Simulation summary

[HfCl3(OH)2(H2O)]- (solvent: water), octahedral, spin multiplicity 1 by B3LYP-D4/C-PCM with no outer waters => smallest bond length between Hf and Cl 2.521 Å, largest hafnium–chlorine bond distance 2.566 Å, shortest Hf–OH bond length 1.974 Å, maximum Hf–OH bond distance 1.999 Å, Hf–O distance to the aqua ligand 2.335 Å